We ran HSE06 on CdV2O6 (space group C2/m) (remark: without LO-TO splitting) and found that its highest phonon wavenumber at q = 0 (without LO–TO splitting) is 1041 1/cm.

We ran r2SCANh on gamma-LiBO$_{2}$ (remark: without LO-TO splitting) and found that its highest phonon wavenumber at q = 0 (without LO–TO splitting) is 984 1/cm.

We ran r2SCAN on Ca$_{2}$FeO$_{3}$Cl (space group No. 129) (remark: without LO-TO splitting) and found that its highest phonon wavenumber at q = 0 (without LO–TO splitting) is 690 1/cm.

When ZrGe2O6 (space group P-31m) is calculated with r2SCAN (remark: without LO-TO splitting), the highest phonon wavenumber at q = 0 (without LO–TO splitting) is 765 1/cm.

When Zn$_{5}$SeS$_{4}$ (space group No. 82) is calculated with r2SCANh (remark: without LO-TO splitting), the highest phonon wavenumber at q = 0 (without LO–TO splitting) is 336 1/cm.

When Ga$_{2}$Te$_{3}$ (space group No. 9) is calculated with r2SCANh (remark: without LO-TO splitting), the highest phonon wavenumber at q = 0 (without LO–TO splitting) is 237 1/cm.

We ran r2SCAN+U on LiNbO3-type FeScO$_{3}$ (space group No. 161) (remark: without LO-TO splitting) and found that its highest phonon wavenumber at q = 0 (without LO–TO splitting) is 649 1/cm.

When orthorhombic SrSnO3 (space group Pnma) is calculated with r2SCAN (remark: without LO-TO splitting), the highest phonon wavenumber at q = 0 (without LO–TO splitting) is 750 1/cm.